Simulation summary

## Zr2PdSb3 [P-4m2]
r²SCAN results
total DOS at the Fermi energy calculated with SOC: 0.43 per eV per atom